When MgCd2STe2(11-20) (space group P3m1) (4.4 Å film) is calculated with r²SCAN, the VBM depth below vacuum is 6.05 eV.

We ran r²SCAN on Au-site Pt (Pt(Au)) (10-fold site) in Au2CuSn (space group R3m) (1 in 16) and found that its DOS within ~0.4 eV of EF is 0.330 states/eV per atom.

When AuGa (space group Pnma) is calculated with r2SCAN+SOC, the DOS within ~0.4 eV of EF is 0.255 states/eV per atom.

We ran PET-OMAD-S (machine-learned potential) on Ca2AgN (space group Cmcm) (remark: without LO-TO splitting) and found that its ω_max(Γ) is 459 cm-1.

We ran HSEsol on a (110)-oriented film of ZrPtZnIn (about 9 Å thick, with Al for the outermost In) and found that its VBM depth below vacuum is 4.50 eV.

We ran HISS on Hf2MoO6 (space group C2/m) (remark: doubtful: the result may have an error that comes from the set-up or the analysis) and found that its largest atomic spin magnetic moment is 1.293 Bohr magnetons.

We ran r²SCAN on a neutral vacant Sc site (Va(Sc)) (site 1 of 3) in Sc5AlN6 (space group Pmmm) (48-atom cell, from the pure elements) and found that its E_form is 10.09 eV.

We ran OFR2 on V2Ir3Zn(101) (space group P4/mmm) (10.7 Å film) and found that its workfunction is 4.36 eV.

When BaIr8P4(110) (space group I4/m) (14.6 Å film) is calculated with HSE, the workfunction is 5.19 eV.

We ran r2SCAN+D3(BJ)-ATM on Cs2RhF4Cl2 (space group I4/mmm) and found that its largest atomic spin magnetic moment is 0.666 Bohr magnetons.

We ran HSE on Nb-site W (W(Nb)) in NbRh (space group P4/mmm) (6.25% W) and found that its DOS within ~0.4 eV of EF is 0.623 states/eV per atom.

When Zn2TeS (space group P-4m2) is calculated with HSE, the calculated bandgap energy is 1.93 eV. As measured, ZnS0.5Te0.5 (alloy) has a band gap of 2.36 eV.